Calculated properties

According to DFT (LDA), the (11-20) surface of Pb2SSe (R-3m) (8.5 Å film) has a valence band maximum below the vacuum level of 4.72 eV.
At the DFT-r2SCAN level, a neutral zinc vacancy (site 1 of 6) in Zn3S2Se (Cm) (36-atom cell, from the pure elements) (remark: doubtful: it includes the strain energy of another functional's geometry) shows a defect formation energy of 4.24 eV.
At the SevenNet-l3i5 (machine-learned potential) level, the (001) facet of Zr2HfCN2 (Immm) (19.6 Å film) shows a surface energy σ of 1.72 J/m².
According to DFT-PBEsol, the (100) facet of ordered Si0.5Ge0.5 (I-4m2) (5.9 Å film, hydrogen-capped) has a valence band maximum below the vacuum level of 4.66 eV.